formula; symmetry; case; theory; remark; result
MoAu5; P-62m; +1% biaxial strain in the (0001) plane; GGA-PBEsol; -; net magnetization 0.13 μB per atom
Ag4SeF2; P21/m; -; HSE06 hybrid DFT; doubtful: it includes the strain energy of another functional's geometry; formation energy from the elements -0.65 eV per atom
hexagonal MoTiS2Te2; P-6m2; -; r2SCAN+rVV10; -; calculated energy band gap 0.00 eV
orthorhombic Cu7Ag2; Immm; -; GGA-PBEsol; without LO-TO splitting; maximum zone-center phonon frequency (no LO-TO splitting) 252 1/cm
Ti4PbSiC2; P-6m2; -; DFT-LDA; -; volume 13.5 A^3/atom
Au2InSn4; R-3m; -; r2SCAN meta-GGA; -; "elastic tensor component C44 15.50 GPa; Voigt-Reuss-Hill Poisson ratio ν_VRH 0.408; polycrystalline longitudinal elastic wave velocity v_l 2.975 km s⁻¹; transverse elastic wave velocity in the polycrystal 1.173 km s⁻¹; Debye temperature from elastic constants 134.1 K"
orthorhombic TiAg2Se3; Cmc21; keeping the Ag2SnSe3 lattice; HSE06 hybrid DFT; -; calculated minimum direct band gap 1.481 eV
ZrTa2Fe3; P4/mmm; -; PBEsol+DMFT; -; "maximum PM-phase persistent d-shell moment 0.633 μB; largest unscreened (instantaneous) d-shell local moment 1.793 μB; effective mass enhancement 1.835"
monoclinic benzonitrile; Pc; -; rSCAN; doubtful: it includes the strain energy of another functional's geometry; formation energy from the elements 0.13 eV per atom
tetragonal In5Ni2Zr; I4/mmm; +1.5% (001) biaxial strain; AM05; -; calculated energy band gap 0.00 eV
orthorhombic ZnNa2Br4; Cmmm; -; BEEF-vdW; doubtful; hole conductivity effective mass (directional harmonic mean) 2.464 m0
tetragonal MgCd4Se5; I-4; -; mBJ; -; conduction-band effective mass 0.20 m0
orthorhombic FePdSrAs2; F222; +1.6% strain applied along the [001] axis; r2SCAN meta-GGA; -; volume 20.4 A^3/atom
rhombohedral bismuth diselenide; R-3m; -; rVV10; -; calculated energy band gap 0.00 eV
monoclinic Mo3Zr4; C2/m; -; DFT-LDA; -; electronic density of states near the Fermi level (within about 0.2 eV) 1.206 states/eV per atom
cubic manganese monosilicide; P213; keeping the WSi lattice; TM; -; calculated energy band gap 0.00 eV